Computed values

ZrSiGe₂ (No. 156) / MACE-MPA-0 (machine-learned potential) / formation energy per atom 0.16 eV per atom
CdPbTe₂ (No. 160) / DFT-PBE (remark: doubtful) / electron band mass 0.21 m₀